First-principles data

Task: estimate the r²SCAN molecular dynamics result for the recoil ejection of OSiF2(OH) from the surface of rearranged form of amorphous SiO2 with free OH, then modified (added HF: 5.5 per nm²) (kick along the outward normal to the group OSiF2(OH) as a whole, which has 1 O-Si bond to the surface and whose O lies 2.54 Å below the highest atom, 1.45 nm² cell at 0 K, one trajectory after a recoil of 14.4 eV) (remark: a learned potential made the glass).
Answer: Δz(OSiF$_2$(OH), t = 10.3 fs) 0.530 angstrom, Δz(OSiF$_2$(OH), t = 20.8 fs) 1.01 angstrom, Δz(OSiF$_2$(OH), t = 34.3 fs) 1.54 angstrom, Δz(OSiF$_2$(OH), t = 49.3 fs) 2.01 angstrom, Δz(OSiF$_2$(OH), t = 71.8 fs) 2.50 angstrom and Δz(OSiF$_2$(OH), t = 101.8 fs) 3.01 angstrom